Computed values

We ran DFT-PBEsol on orthorhombic SiO2 (C2221, orthorhombic) (-4.5% biaxial strain in the (100) plane) and found that its strain-induced change in total energy is 18.35 meV/atom and its half-trace of the in-plane stress tensor (compression negative) is -4.141 GPa. When monoclinic TaNbW2As8 (tantalum niobium tungsten arsenide) (Cm, monoclinic) (-3% biaxial strain in the (100) plane) is calculated with DFT-PBEsol, the V/N is 16.5 Å^3/atom.